ZrHf2S3Se3 (P3m1, no. 156)
functional: r2SCAN+rVV10
calculated Eg (direct): 1.537 eV

Ga2Se2Te (I4_1md, no. 109), uniaxially strained by -3% along [001], zero transverse strain
functional: hybrid DFT (HSE06)
calculated Eg (direct): 2.792 eV

Rb2GaH5 (I4mm, no. 107)
functional: hybrid DFT (HSE06)
calculated Eg (direct): 2.516 eV
hole effective mass (harmonic mean over directions): 1.038 m_e

Ti3TeO5 (P31m)
functional: HSE06+D3
calculated Eg (direct): 2.612 eV

SrCaZn2Cl8 (I-4, no. 82), strained +3.6% in shear between [001] and [110]
functional: DD-PBE0
calculated Eg (direct): 7.353 eV

SbGaSe2Te (Cm)
functional: r2SCAN+rVV10
remark: doubtful: the gap is so narrow that the bands may be crossed or inverted
calculated Eg (direct): 0.458 eV

K2RuZnC6N6 (Fm-3m, no. 225)
functional: hybrid DFT (HSE06)
calculated Eg (direct): 5.328 eV

calcium titanate-type MgAl2O4, uniaxially strained by +1.5% along [100]
functional: rev-vdW-DF2
calculated Eg (direct): 5.271 eV